Relaxed structures from a DFT study of an In vacancy near the interface of Al2O3 on As-terminated In0.5Ga0.5As(001)

They can include metastable forms and reference structures, such as a clean host or a free molecule. Learned potentials proposed many of the starting structures, and made any amorphous part.

A periodic cell (Al58As56Ga24H4In23O81, charge +2, net moment 1 μB), relaxed in r2SCAN:
246
Lattice="11.849 0 0 0 11.7451 0 -0.5169 -0.4714 31.2563" pbc="T T T"
As 0.926 0.716 0.226
As 4.103 4.721 0.231
As 7.909 2.04 0.251
As 8.102 7.687 0.289
As 10.655 4.834 0.405
H 5.214 5.739 0.442
As 0.658 6.51 0.51
As 3.445 9.319 0.645
As 9.605 9.621 0.697
In 0.006 2.771 1.52
In 5.78 8.694 1.544
In 5.646 2.921 1.628
Ga 2.633 11.434 1.599
Ga 8.485 11.682 1.664
Ga 2.583 5.717 1.941
Ga 9.023 5.918 1.875
In 11.669 8.528 2.029
As 4.075 1.289 3.033
As 10.108 1.321 3.007
As 7.332 4.416 3.088
As 4.173 7.191 3.201
As 7.241 10.155 3.206
As 1.367 4.108 3.343
As 1.387 10.149 3.349
As 10.118 7.139 3.655
Ga 8.403 2.533 4.21
In 5.649 11.653 4.628
Ga 2.824 2.73 4.674
In 5.67 5.694 4.713
Ga 2.794 8.631 4.693
Ga 8.666 8.758 4.747
In 11.571 11.652 4.7
In 11.606 5.39 5.034
As 7.339 1.384 6.086
As 1.416 7.145 6.145
As 7.238 7.274 6.14
As 1.371 1.361 6.239
As 4.133 4.199 6.176
As 4.088 10.203 6.155
As 10.046 10.176 6.196
As 11.723 2.977 7.426
Ga 8.763 -0.03 7.581
In 5.763 2.819 7.633
Ga 2.777 5.727 7.591
In 11.717 8.69 7.587
In 5.697 8.786 7.673
Ga 2.772 11.617 7.708
Ga 8.408 6.14 7.919
As 10.247 1.483 8.945
As 1.373 4.181 9.008
As 4.202 1.317 9.112
As 7.359 4.309 9.093
As 4.14 7.181 9.065
As 10.103 7.311 9.149
As 1.432 10.125 9.119
As 7.388 10.256 9.075
In -0.138 -0.078 10.532
Ga 2.803 2.767 10.538
Ga 8.826 2.875 10.502
In 11.623 5.67 10.542
In 5.797 -0.117 10.64
In 5.708 5.774 10.615
Ga 2.797 8.62 10.559
Ga 8.704 8.805 10.615
As 1.412 1.4 12.013
As 7.438 1.448 11.971
As 4.123 4.244 12.033
As 1.38 7.153 11.965
As 7.327 7.271 12.008
As 4.207 10.058 11.987
As 10.114 10.25 12.036
As 10.097 4.233 12.079
Ga 2.824 -0.152 13.309
Ga 8.666 5.748 13.423
Ga 8.787 0.033 13.5
In 5.834 2.858 13.536
Ga 2.684 5.68 13.482
In -0.165 8.669 13.477
In -0.142 2.806 13.635
In 5.769 8.668 13.624
As 4.174 1.264 14.765
As 1.441 10.259 14.792
As 4.019 7.127 14.912
As 9.994 7.176 14.859
As 7.435 10.31 14.883
As 7.329 4.442 15.046
As 1.41 4.275 15.14
As 10.139 1.369 15.161
Ga 8.799 8.809 16.312
Ga 2.864 8.874 16.253
In 5.642 -0.175 16.38
Ga 2.813 2.539 16.397
Ga 8.707 2.963 16.489
In 11.537 5.81 16.488
In -0.071 -0.223 16.612
In 5.521 5.74 16.575
As 0.777 7.995 17.486
As 6.602 7.988 17.492
H 8.433 0.354 17.736
As 4.574 3.542 17.735
As 2.146 0.59 17.755
As 7.323 1.389 17.773
As 4.675 9.608 17.833
As 10.66 9.482 17.921
As 9.994 4.525 18.232
H 1.11 7.71 18.936
Al 3.017 3.96 19.432
O 9.613 -0.24 19.725
O 1.411 4.671 19.74
O 6.875 5.908 19.808
O 0.001 1.965 19.938
Al -0.158 3.751 19.854
Al 6.918 7.856 19.9
Al 8.629 5.722 19.967
Al 1.579 1.062 20.058
Al 7.46 1.76 20.212
O 6.94 9.631 20.17
O 4.532 0.35 20.306
O 8.774 7.495 20.39
Al 10.406 1.057 20.485
O 9.137 2.345 20.507
Al 8.341 10.676 20.507
O 2.754 2.493 20.603
O 3.823 5.168 20.554
Al 5.645 10.836 20.649
O 6.076 2.8 20.709
Al 4.487 1.953 20.783
Al 5.474 5.758 20.868
O 7.142 0.176 20.962
Al 2.131 5.846 21.036
O 5.454 7.528 21.074
O 1.149 -0.115 21.258
O 2.636 7.523 21.406
O 11.147 3.871 21.578
O 8.739 4.967 21.593
O 0.385 6.398 21.59
Al 9.85 8.248 21.655
O -0.302 8.901 21.836
O 9.131 9.873 21.871
Al 9.337 3.332 22.004
Al 4.144 8.323 22.009
O 4.744 10.04 22.022
O 10.502 0.747 22.265
O 6.237 5.14 22.398
Al 1.082 7.859 22.386
Al 0.661 10.411 22.355
O 4.395 2.659 22.506
Al 6.17 3.341 22.459
O 1.98 4.767 22.498
O 7.789 2.558 22.626
Al 0.178 5 22.621
Al 2.708 3.216 22.784
Al 7.924 5.906 22.916
O 9.292 7.165 22.984
O 1.937 9.403 23.03
Al 9.74 10.852 23.208
Al 11.405 1.844 23.336
O 1.239 2.413 23.321
Al 4.797 10.976 23.584
O 5.892 0.75 23.732
O 10.096 3.005 23.664
O 4.107 7.719 23.715
O 11.418 10.742 23.807
O 8.48 0.025 24.007
Al 7.477 1.48 23.998
O 3.536 0.511 24.123
O 1.235 7.296 24.089
O 7.094 7.068 24.223
O 6.114 3.154 24.31
O 11.444 5.17 24.315
Al 4.638 1.936 24.431
O 8.311 4.858 24.381
O 6.141 10.017 24.38
O 9.067 9.442 24.527
O 3.219 3.299 24.628
Al 8.815 7.72 24.62
Al 2.584 8.566 24.556
Al 5.4 7.188 24.781
Al 9.955 4.295 24.891
O 3.77 9.963 24.853
O -0.063 1.405 25.029
Al 7.727 10.451 24.966
Al 6.681 4.627 25.108
Al 1.508 2.383 25.222
O 5.12 5.482 25.269
Al 0.822 6.074 25.319
Al -0.139 -0.294 25.394
Al 3.016 -0.306 25.671
O 7.902 1.658 25.799
Al 3.611 4.615 25.81
O 2.48 5.894 25.946
O 1.348 10.735 25.94
O 9.565 6.968 25.966
Al 5.324 9.845 25.993
O 2.448 1.293 26.287
O 4.942 1.955 26.259
O 0.972 3.68 26.253
O 5.333 8.086 26.322
O 2.234 8.433 26.319
O 9.859 3.451 26.439
O 10.31 0.011 26.486
Al 9.54 1.652 26.579
O 7.121 10.25 26.606
Al 6.56 2.317 26.753
O 6.814 4.082 26.756
O 0.306 6.683 26.919
O 4.409 11.097 26.888
Al 10.599 7.528 27.24
O 11.145 9.228 27.277
Al 1.136 9.543 27.34
Al 3.502 2.026 27.525
O 3.522 3.845 27.451
Al 2.158 6.981 27.465
Al 1.092 3.637 27.989
Al 10.623 10.803 27.995
Al 5.214 7.607 28.052
Al 9.687 3.695 28.278
O 3.835 6.518 28.257
Al 7.686 10.01 28.273
O 9.376 1.916 28.358
O 6.898 2.022 28.428
Al 6.748 4.82 28.356
O 6.588 6.557 28.439
O 8.373 8.454 28.431
O 0.464 11.111 28.387
O 1.849 2.117 28.627
Al 4.749 11.204 28.648
O 11.341 4.092 28.695
O 1.686 5.261 28.726
O 1.775 8.43 28.663
O 9.053 11.097 28.746
O 8.459 4.888 28.772
O 10.335 6.743 28.837
O 4.709 9.142 28.803
O 4.444 1.324 28.897
Al 3.609 4.879 28.969
O 6.546 11.176 29.019
Al 8.432 6.829 29.087
Al 8.003 0.798 29.187
O 5.411 4.084 29.24
O 2.979 11.022 29.208
Al 1.557 0.443 29.34
Al -0.082 5.726 29.332
Al 3.06 9.257 29.585
Al 5.658 2.336 29.683
H 9.575 9.326 30.539

A periodic cell (Al58As56Ga24H4In23O81, net moment 1 μB), relaxed in r2SCAN:
246
Lattice="11.849 0 0 0 11.7451 0 -0.5169 -0.4714 31.2563" pbc="T T T"
As 0.949 0.752 0.246
As 7.911 2.067 0.265
As 4.006 4.671 0.262
As 8.084 7.727 0.264
As 10.625 4.825 0.43
H 5.091 5.713 0.495
As 0.626 6.5 0.556
As 3.425 9.334 0.648
As 9.594 9.648 0.709
In -0.001 2.77 1.602
In 5.738 8.695 1.588
Ga 2.633 11.447 1.639
Ga 8.504 -0.01 1.724
In 5.647 2.942 1.699
Ga 8.96 5.957 1.858
Ga 2.474 5.653 2.049
In 11.646 8.542 2.052
As 4.037 1.321 3.072
As 10.088 1.366 3.052
As 7.352 4.424 3.068
As 4.111 7.165 3.213
As 7.206 10.198 3.196
As 1.384 10.137 3.372
As 1.151 4.151 3.532
As 10.089 7.155 3.635
Ga 8.868 2.986 4.482
In 5.668 -0.024 4.667
Ga 2.756 2.77 4.705
In 5.698 5.707 4.675
Ga 2.698 8.537 4.747
Ga 8.618 8.756 4.699
In 11.548 11.651 4.685
In 10.828 5.066 5.216
As 7.444 1.461 5.998
As 1.209 6.936 6.017
As 7.274 7.25 6.12
As 4.104 10.142 6.121
As 4.175 4.183 6.164
As 10.048 10.138 6.176
As 1.392 1.294 6.265
Ga 8.758 -0.019 7.495
As -0.063 2.894 7.49
Ga 2.732 5.708 7.487
Ga 8.844 5.887 7.481
In -0.093 8.619 7.534
In 5.853 2.79 7.601
In 5.738 8.735 7.635
Ga 2.831 11.556 7.686
As 10.281 1.443 8.929
As 1.429 4.148 9.026
As 7.486 4.349 8.953
As 4.133 7.14 8.999
As 7.42 10.239 9.031
As 4.242 1.308 9.077
As 10.112 7.273 9.08
As 1.46 10.078 9.082
Ga 8.837 2.892 10.42
In -0.094 -0.118 10.493
Ga 2.862 2.752 10.524
In 5.791 5.741 10.468
In 11.645 5.679 10.478
Ga 2.83 8.586 10.515
Ga 8.74 8.758 10.534
In 5.831 -0.136 10.586
As 7.479 1.436 11.925
As 1.415 7.125 11.942
As 1.449 1.374 11.985
As 10.128 4.222 12.032
As 4.202 4.251 11.983
As 7.349 7.242 11.951
As 4.235 10.044 11.952
As 10.139 10.215 11.994
Ga 2.856 -0.17 13.283
Ga 8.823 0.014 13.446
Ga 2.737 5.66 13.437
Ga 8.695 5.732 13.369
In -0.134 8.649 13.433
In 5.872 2.842 13.485
In -0.116 2.794 13.582
In 5.801 8.644 13.562
As 4.208 1.256 14.744
As 10.018 7.158 14.826
As 1.47 10.238 14.772
As 7.466 10.289 14.843
As 4.053 7.118 14.888
As 7.361 4.428 15.018
As 10.167 1.358 15.129
As 1.443 4.253 15.107
Ga 2.895 8.858 16.232
In 5.679 -0.196 16.338
Ga 8.831 8.797 16.278
Ga 2.842 2.526 16.377
Ga 8.734 2.95 16.455
In 5.559 5.733 16.542
In 11.565 5.795 16.451
In -0.045 -0.235 16.575
As 0.798 7.981 17.471
As 6.633 7.983 17.486
H 8.457 0.351 17.741
As 2.156 0.586 17.748
As 4.588 3.55 17.731
As 7.345 1.385 17.756
As 4.705 9.606 17.821
As 10.684 9.472 17.896
As 10.012 4.536 18.232
H 1.12 7.686 18.923
Al 3.027 3.968 19.422
O 9.636 -0.234 19.74
O 1.423 4.682 19.746
O 6.894 5.914 19.818
O 0.008 1.979 19.943
Al -0.15 3.767 19.857
Al 6.935 7.861 19.893
Al 1.586 1.071 20.046
Al 8.65 5.727 19.973
Al 7.469 1.765 20.192
O 6.957 9.634 20.179
O 4.545 0.359 20.321
O 8.791 7.503 20.396
Al 10.418 1.07 20.496
O 9.141 2.351 20.522
Al 8.357 10.684 20.509
O 2.765 2.497 20.576
O 3.834 5.177 20.552
Al 5.658 10.84 20.645
O 6.093 2.801 20.717
Al 4.493 1.968 20.778
Al 5.487 5.765 20.867
O 7.156 0.184 20.954
Al 2.144 5.855 21.035
O 5.466 7.534 21.073
O 1.15 -0.1 21.258
O 2.649 7.535 21.404
O 11.158 3.881 21.586
O 8.751 4.977 21.606
O 0.396 6.409 21.591
Al 9.857 8.259 21.663
O -0.294 8.913 21.836
O 9.139 9.885 21.88
Al 9.344 3.34 22.019
Al 4.159 8.331 22.011
O 4.758 10.048 22.025
O 10.513 0.765 22.278
O 6.244 5.146 22.4
Al 1.095 7.875 22.378
Al 0.664 10.428 22.359
O 4.396 2.679 22.503
Al 6.176 3.346 22.467
O 1.994 4.788 22.504
Al 0.188 5.013 22.627
O 7.799 2.574 22.652
Al 2.723 3.245 22.82
Al 7.926 5.913 22.929
O 9.294 7.177 22.992
O 1.946 9.421 23.026
Al 9.741 10.863 23.223
Al 11.418 1.864 23.347
O 1.248 2.443 23.331
Al 4.801 10.99 23.59
O 5.895 0.765 23.74
O 10.109 3.024 23.68
O 4.114 7.73 23.717
O 11.419 10.744 23.815
O 8.482 0.042 24.019
Al 7.477 1.497 24.021
O 3.541 0.526 24.132
O 1.245 7.318 24.078
O 7.095 7.084 24.223
O 6.111 3.166 24.316
O -0.399 5.189 24.318
O 8.309 4.868 24.399
O 6.145 10.032 24.386
Al 4.644 1.949 24.454
O 9.067 9.455 24.53
O 3.232 3.315 24.645
Al 8.815 7.732 24.628
Al 2.589 8.583 24.563
Al 5.402 7.195 24.79
Al 9.962 4.313 24.915
O 3.775 9.977 24.855
O -0.039 1.401 25.023
Al 7.729 10.465 24.977
Al 6.681 4.627 25.133
Al 1.513 2.388 25.24
O 5.123 5.492 25.28
Al 0.819 6.114 25.315
Al -0.137 -0.289 25.407
Al 3.024 -0.294 25.684
O 7.889 1.668 25.822
Al 3.611 4.63 25.84
O 2.47 5.901 25.946
O 1.355 10.743 25.941
O 9.57 6.973 25.964
Al 5.33 9.854 26.004
O 2.459 1.303 26.298
O 4.941 1.972 26.276
O 0.965 3.677 26.264
O 5.33 8.095 26.326
O 2.24 8.439 26.323
O 10.312 0.034 26.493
O 9.851 3.461 26.459
Al 9.524 1.666 26.611
O 7.124 10.255 26.611
Al 6.552 2.322 26.795
O 6.801 4.088 26.781
O 0.296 6.724 26.893
O 4.42 11.111 26.889
Al 10.585 7.544 27.26
O 11.143 9.248 27.278
Al 1.138 9.553 27.348
O 3.513 3.861 27.475
Al 2.131 6.98 27.488
Al 3.493 2.041 27.557
Al 1.085 3.656 28
Al 10.624 10.82 28.009
Al 5.196 7.613 28.06
Al 9.677 3.703 28.321
O 3.821 6.52 28.264
Al 7.698 10.009 28.28
O 9.367 1.926 28.38
Al 6.734 4.838 28.384
O 6.578 6.576 28.436
O 8.411 8.453 28.384
O 0.466 11.131 28.385
O 6.888 2.029 28.463
O 1.848 2.132 28.631
O 11.337 4.089 28.711
O 1.658 5.295 28.72
O 1.768 8.445 28.666
O 9.051 11.108 28.748
Al 4.748 11.213 28.658
O 8.448 4.906 28.779
O 10.342 6.741 28.848
O 4.697 9.152 28.797
O 4.448 1.335 28.914
Al 3.592 4.89 29.015
O 6.544 11.166 29.021
Al 8.433 6.849 29.114
Al 7.992 0.8 29.234
O 2.974 11.033 29.193
O 5.399 4.103 29.27
Al 1.555 0.457 29.365
Al -0.111 5.707 29.413
Al 3.051 9.271 29.599
Al 5.651 2.352 29.738
H 9.613 9.344 30.565

A periodic cell (Al58As56Ga24H4In23O81, charge -1, net moment 2 μB), relaxed in r2SCAN:
246
Lattice="11.849 0 0 0 11.7451 0 -0.5169 -0.4714 31.2563" pbc="T T T"
As 0.934 0.733 0.228
As 4.043 4.668 0.22
As 7.926 2.066 0.259
As 8.104 7.724 0.269
As 10.639 4.819 0.422
H 5.141 5.697 0.446
As 0.64 6.502 0.559
As 3.439 9.331 0.639
As 9.614 9.645 0.715
In 0.017 2.762 1.595
In 5.75 8.694 1.599
Ga 2.628 11.438 1.627
Ga 8.533 -0.006 1.737
In 5.68 2.934 1.701
Ga 8.982 5.95 1.868
Ga 2.526 5.649 2.003
In 11.637 8.519 2.089
As 4.066 1.298 3.047
As 10.092 1.391 3.07
As 7.371 4.424 3.077
As 4.121 7.167 3.206
As 7.229 10.193 3.199
As 1.385 10.136 3.37
As 1.23 4.158 3.464
As 10.105 7.113 3.676
Ga 8.903 3.029 4.543
In 5.684 -0.029 4.673
Ga 2.795 2.766 4.661
In 5.711 5.718 4.672
Ga 8.628 8.738 4.713
In 11.553 11.659 4.687
Ga 2.706 8.543 4.751
In 10.975 4.99 5.24
As 7.445 1.462 6.006
As 1.217 6.937 6.01
As 7.254 7.262 6.139
As 4.089 10.165 6.122
As 1.403 1.328 6.237
As 4.181 4.188 6.154
As 10.044 10.147 6.182
As -0.059 2.947 7.443
Ga 8.742 -0.018 7.515
Ga 2.74 5.719 7.484
Ga 8.802 5.817 7.467
In -0.117 8.6 7.533
In 5.841 2.783 7.6
In 5.715 8.754 7.63
Ga 2.805 11.575 7.681
As 10.242 1.454 8.932
As 1.425 4.173 9.014
As 7.431 4.335 8.996
As 4.121 7.156 9.006
As 7.403 10.232 9.042
As 4.221 1.312 9.083
As 10.066 7.255 9.067
As 1.429 10.086 9.075
Ga 8.801 2.87 10.429
In -0.142 -0.112 10.479
Ga 2.83 2.754 10.519
In 5.75 5.733 10.483
In 11.616 5.685 10.464
Ga 2.799 8.595 10.51
Ga 8.727 8.748 10.534
In 5.811 -0.137 10.586
As 1.385 7.126 11.946
As 1.42 1.366 11.98
As 7.447 1.429 11.951
As 10.106 4.218 12.03
As 4.158 4.253 12.002
As 7.325 7.236 11.956
As 4.21 10.044 11.957
As 10.115 10.214 12.006
Ga 2.829 -0.17 13.285
Ga 2.7 5.661 13.447
Ga 8.674 5.727 13.367
In -0.158 8.65 13.435
Ga 8.8 0.008 13.454
In 5.836 2.842 13.487
In -0.137 2.792 13.576
In 5.779 8.639 13.56
As 4.179 1.254 14.755
As 9.995 7.154 14.832
As 1.451 10.233 14.785
As 4.028 7.116 14.901
As 7.446 10.28 14.852
As 7.337 4.424 15.023
As 10.151 1.355 15.136
As 1.417 4.246 15.121
Ga 2.876 8.856 16.248
In 5.658 -0.204 16.337
Ga 8.812 8.79 16.283
Ga 2.814 2.52 16.386
Ga 8.715 2.944 16.448
In 5.54 5.728 16.546
In 11.54 5.79 16.453
In -0.064 -0.238 16.584
As 0.774 7.975 17.481
As 6.61 7.979 17.495
H 8.442 0.347 17.734
As 4.568 3.536 17.747
As 2.135 0.586 17.77
As 7.33 1.381 17.753
As 4.691 9.607 17.841
As 10.663 9.467 17.907
As 9.991 4.537 18.241
H 1.092 7.672 18.933
Al 3.01 3.972 19.428
O 9.62 -0.226 19.744
O 1.408 4.686 19.748
O 6.883 5.913 19.823
Al -0.168 3.774 19.857
Al 6.923 7.862 19.896
O -0.003 1.986 19.954
Al 8.639 5.728 19.975
Al 1.572 1.077 20.062
Al 7.465 1.766 20.183
O 6.947 9.635 20.183
O 4.527 0.372 20.32
O 8.777 7.505 20.401
Al 10.407 1.074 20.501
O 9.132 2.354 20.526
Al 8.341 10.688 20.511
O 2.746 2.513 20.62
O 3.822 5.183 20.553
Al 5.637 10.843 20.625
O 6.097 2.811 20.711
Al 4.493 1.986 20.762
O 7.137 0.187 20.946
Al 5.477 5.767 20.871
Al 2.132 5.862 21.035
O 5.456 7.536 21.077
O 1.137 -0.094 21.272
O 2.638 7.541 21.4
O 11.145 3.889 21.587
O 8.74 4.98 21.609
O 0.387 6.414 21.593
Al 9.846 8.264 21.662
O -0.304 8.918 21.838
O 9.13 9.891 21.881
Al 9.336 3.344 22.021
Al 4.149 8.337 22.008
O 4.745 10.054 22.017
O 10.502 0.765 22.282
O 6.236 5.149 22.402
Al 1.086 7.88 22.377
Al 0.652 10.43 22.367
O 4.403 2.683 22.495
Al 6.176 3.348 22.464
O 1.987 4.789 22.5
Al 0.183 5.014 22.627
O 7.796 2.575 22.655
Al 2.713 3.231 22.773
Al 7.919 5.918 22.928
O 9.288 7.182 22.991
O 1.938 9.425 23.025
Al 9.732 10.869 23.224
Al 11.411 1.865 23.346
O 1.238 2.446 23.315
Al 4.796 10.995 23.583
O 5.888 0.768 23.741
O 10.104 3.026 23.682
O 4.106 7.733 23.712
O 11.409 10.745 23.82
O 8.473 0.047 24.019
Al 7.467 1.503 24.026
O 3.534 0.53 24.121
O 1.237 7.323 24.074
O 7.088 7.088 24.218
O 6.109 3.167 24.312
O 11.441 5.194 24.314
Al 4.635 1.955 24.447
O 8.305 4.872 24.395
O 6.14 10.035 24.379
O 9.059 9.459 24.527
O 3.223 3.314 24.626
Al 8.809 7.736 24.627
Al 2.582 8.587 24.562
Al 5.393 7.195 24.784
O 3.771 9.981 24.848
Al 9.957 4.316 24.916
O -0.032 1.403 25.017
Al 7.721 10.469 24.975
Al 6.677 4.627 25.128
Al 1.518 2.396 25.225
O 5.116 5.49 25.271
Al 0.814 6.117 25.309
Al -0.139 -0.283 25.409
Al 3.021 -0.288 25.677
O 7.881 1.671 25.824
Al 3.6 4.629 25.824
O 2.466 5.906 25.933
O 1.355 10.743 25.93
O 9.565 6.977 25.961
Al 5.325 9.856 25.998
O 0.965 3.685 26.249
O 2.458 1.309 26.289
O 4.935 1.983 26.269
O 5.325 8.097 26.315
O 2.239 8.442 26.32
O 10.307 0.043 26.489
O 9.848 3.463 26.459
Al 9.514 1.672 26.618
O 7.118 10.251 26.607
Al 6.545 2.328 26.8
O 6.806 4.092 26.773
O 0.289 6.735 26.879
O 4.419 11.12 26.879
Al 10.579 7.549 27.258
O 11.139 9.254 27.269
Al 1.136 9.558 27.343
O 3.5 3.866 27.462
Al 2.123 6.978 27.487
Al 3.487 2.046 27.555
Al 1.089 3.669 27.987
Al 10.622 10.825 28.006
Al 5.193 7.618 28.052
O 3.821 6.524 28.248
Al 9.681 3.706 28.33
Al 7.696 10.01 28.277
O 9.365 1.931 28.383
Al 6.742 4.853 28.371
O 6.58 6.588 28.426
O 8.42 8.456 28.375
O 0.466 11.138 28.366
O 6.885 2.026 28.462
O 1.844 2.138 28.62
O 11.343 4.095 28.701
O 1.654 5.313 28.702
O 1.764 8.45 28.66
O 9.046 11.112 28.739
Al 4.745 11.219 28.652
O 8.453 4.916 28.77
O 10.347 6.746 28.846
O 4.692 9.158 28.781
O 4.448 1.34 28.906
Al 3.601 4.896 29.002
O 6.54 11.163 29.015
Al 8.442 6.859 29.125
Al 7.986 0.801 29.24
O 5.406 4.109 29.236
O 2.97 11.037 29.178
Al 1.55 0.461 29.36
Al -0.114 5.709 29.425
Al 3.049 9.276 29.595
Al 5.647 2.364 29.742
H 9.651 9.334 30.575

A periodic cell (Al58As56Ga24H4In23O81, charge -2, net moment 1 μB), relaxed in r2SCAN:
246
Lattice="11.849 0 0 0 11.7451 0 -0.5169 -0.4714 31.2563" pbc="T T T"
As 0.946 0.748 0.229
As 4.017 4.637 0.206
As 7.922 2.044 0.263
As 8.097 7.684 0.264
As 10.643 4.79 0.418
H 5.116 5.662 0.444
As 0.642 6.476 0.571
As 3.441 9.312 0.632
As 9.617 9.592 0.71
In 0.031 2.759 1.64
In 5.74 8.661 1.615
Ga 2.619 11.416 1.625
In 5.666 2.917 1.699
Ga 8.54 11.692 1.712
Ga 8.973 5.908 1.867
Ga 2.509 5.595 2.038
In 11.624 8.47 2.126
As 4.059 1.277 3.039
As 10.082 1.337 3.034
As 7.365 4.381 3.072
As 4.118 7.139 3.213
As 7.228 10.169 3.19
As 1.386 10.106 3.37
As 1.167 4.184 3.537
As 10.092 7.046 3.697
Ga 8.936 2.977 4.517
Ga 2.784 2.772 4.633
In 5.685 -0.044 4.666
In 5.737 5.71 4.677
Ga 8.617 8.698 4.705
In 11.548 11.636 4.674
Ga 2.709 8.524 4.771
In 10.684 4.943 5.474
As 7.443 1.446 5.991
As 1.196 6.921 5.973
As 4.182 4.18 6.143
As 4.091 10.157 6.118
As 1.417 1.308 6.213
As 7.266 7.247 6.171
As 10.039 10.125 6.173
As -0.051 2.914 7.416
Ga 8.942 5.841 7.434
Ga 8.733 -0.036 7.5
Ga 2.734 5.731 7.45
In -0.099 8.592 7.521
In 5.865 2.799 7.586
In 5.715 8.748 7.615
Ga 2.812 11.579 7.665
As 10.228 1.45 8.92
As 1.414 4.181 8.988
As 7.476 4.367 8.957
As 4.118 7.154 8.999
As 7.394 10.233 9.046
As 4.224 1.331 9.068
As 10.072 7.31 9.105
As 1.435 10.096 9.068
Ga 8.792 2.88 10.408
In 5.773 5.73 10.445
In 11.613 5.697 10.447
In -0.146 -0.105 10.462
Ga 2.825 2.772 10.497
Ga 2.8 8.598 10.497
Ga 8.734 8.776 10.55
In 5.805 -0.122 10.572
As 7.445 1.439 11.946
As 1.387 7.129 11.942
As 1.422 1.375 11.967
As 10.105 4.223 12.02
As 4.165 4.269 11.983
As 7.323 7.242 11.952
As 4.209 10.053 11.953
As 10.12 10.24 12.021
Ga 2.827 -0.161 13.277
Ga 2.708 5.67 13.436
Ga 8.674 5.735 13.356
In -0.156 8.656 13.427
Ga 8.802 0.028 13.455
In 5.83 2.852 13.47
In 5.777 8.643 13.55
In -0.133 2.802 13.562
As 4.179 1.262 14.753
As 9.996 7.16 14.83
As 1.453 10.239 14.786
As 7.447 10.287 14.848
As 4.027 7.128 14.906
As 7.336 4.43 15.017
As 10.155 1.372 15.136
As 1.423 4.252 15.116
In 5.66 -0.2 16.328
Ga 8.814 8.799 16.278
Ga 2.876 8.866 16.255
Ga 2.813 2.525 16.383
Ga 8.719 2.958 16.442
In 11.544 5.795 16.445
In 5.544 5.736 16.54
In -0.063 -0.228 16.577
As 0.772 7.984 17.484
As 6.611 7.987 17.5
H 8.444 0.358 17.729
As 7.332 1.391 17.745
As 2.134 0.595 17.775
As 4.568 3.541 17.752
As 10.663 9.478 17.907
As 4.7 9.62 17.854
As 9.994 4.55 18.248
H 1.087 7.677 18.937
Al 3.01 3.977 19.429
O 9.619 -0.218 19.747
O 1.41 4.693 19.75
O 6.89 5.917 19.829
Al -0.169 3.782 19.859
Al 6.927 7.864 19.898
O -0.003 1.993 19.959
Al 8.647 5.732 19.98
Al 1.574 1.085 20.065
Al 7.468 1.77 20.171
O 6.951 9.635 20.191
O 4.521 0.382 20.325
O 8.781 7.51 20.405
Al 10.408 1.08 20.504
O 9.133 2.359 20.531
Al 8.34 10.694 20.513
O 2.744 2.522 20.63
O 3.824 5.188 20.556
Al 5.629 10.844 20.607
O 6.107 2.817 20.711
Al 4.497 1.999 20.754
O 7.132 0.193 20.933
Al 5.481 5.769 20.872
Al 2.134 5.866 21.036
O 5.457 7.537 21.078
O 1.136 -0.087 21.275
O 2.639 7.547 21.398
O 11.147 3.894 21.591
O 8.744 4.984 21.616
O 0.389 6.419 21.594
Al 9.847 8.271 21.664
O -0.303 8.924 21.837
O 9.132 9.899 21.883
Al 9.338 3.348 22.027
Al 4.151 8.342 22.006
O 4.746 10.058 22.011
O 10.503 0.771 22.285
O 6.239 5.152 22.404
Al 1.088 7.887 22.374
Al 0.652 10.437 22.37
O 4.409 2.691 22.491
Al 6.181 3.35 22.465
O 1.989 4.795 22.501
Al 0.185 5.02 22.63
O 7.802 2.581 22.664
Al 2.716 3.234 22.765
Al 7.922 5.922 22.934
O 9.292 7.188 22.994
O 1.94 9.431 23.023
Al 9.734 10.875 23.228
Al 11.415 1.87 23.348
O 1.241 2.452 23.311
Al 4.8 11 23.578
O 5.891 0.773 23.739
O 10.109 3.031 23.687
O 4.107 7.735 23.709
O 11.409 10.748 23.822
O 8.474 0.053 24.022
Al 7.467 1.51 24.033
O 3.537 0.534 24.117
O 1.239 7.33 24.069
O 7.09 7.096 24.215
O 6.111 3.169 24.312
O 11.441 5.202 24.316
Al 4.637 1.96 24.448
O 8.306 4.877 24.402
O 6.143 10.041 24.376
O 9.061 9.465 24.525
O 3.227 3.317 24.622
Al 8.81 7.743 24.629
Al 2.584 8.592 24.562
Al 5.395 7.195 24.781
O 3.774 9.984 24.842
Al 9.96 4.319 24.926
O -0.022 1.401 25.012
Al 7.723 10.473 24.976
Al 6.678 4.625 25.134
Al 1.524 2.398 25.222
O 5.119 5.491 25.268
Al 0.813 6.129 25.307
Al -0.135 -0.281 25.414
Al 3.026 -0.286 25.675
O 7.878 1.671 25.832
Al 3.599 4.632 25.824
O 2.464 5.908 25.926
O 1.361 10.744 25.925
O 9.566 6.983 25.961
Al 5.328 9.856 25.997
O 0.966 3.685 26.244
O 2.463 1.311 26.284
O 4.937 1.986 26.268
O 5.325 8.098 26.309
O 2.243 8.443 26.318
O 10.311 0.051 26.492
O 9.847 3.463 26.466
Al 9.51 1.676 26.629
O 7.123 10.244 26.605
Al 6.542 2.326 26.813
O 6.804 4.09 26.777
O 0.287 6.748 26.87
O 4.425 11.123 26.872
Al 10.576 7.555 27.265
O 11.141 9.261 27.27
Al 1.14 9.56 27.344
O 3.498 3.869 27.459
Al 2.118 6.976 27.492
Al 3.486 2.049 27.558
Al 1.093 3.675 27.983
Al 5.191 7.616 28.048
Al 10.626 10.831 28.013
O 3.821 6.523 28.241
Al 7.702 10.004 28.278
O 9.365 1.93 28.391
Al 9.683 3.703 28.353
Al 6.742 4.856 28.374
O 6.581 6.591 28.413
O 8.434 8.45 28.368
O 0.473 11.143 28.361
O 6.883 2.025 28.472
O 1.847 2.141 28.612
Al 4.747 11.219 28.648
O 11.349 4.093 28.698
O 1.65 5.325 28.69
O 1.766 8.452 28.657
O 9.048 11.11 28.739
O 8.453 4.917 28.769
O 10.352 6.741 28.848
O 4.693 9.159 28.77
O 4.45 1.34 28.902
Al 3.602 4.897 29.007
O 6.541 11.156 29.008
Al 8.447 6.856 29.134
O 5.405 4.111 29.234
O 2.974 11.035 29.17
Al 7.981 0.796 29.253
Al 1.556 0.464 29.366
Al -0.116 5.702 29.443
Al 3.052 9.274 29.596
Al 5.64 2.367 29.76
H 9.684 9.268 30.58
